First-principles data

With r2SCAN+rVV10, we obtain for the band of the Si-O stretch of OH bonded to Hf and Si (one mode per cell) at the reacting site after the step O-HfCl3* + NH3 → O-HfCl2(NH2)* + HCl (earlier: HfCl4 binds at O-H and loses Cl as HCl) on α-cristobalite SiO₂(101) slab bearing 4.9 single silanols (≡Si-OH) per square nanometer of surface (slab model with a cell area of 1.6 nm²) (remark: the product may have lower forms) a mean length of the stretching bonds of 1.672 Å and a Cartesian force constant between the bond's two atoms (along the bond) of 19.2 eV/Å².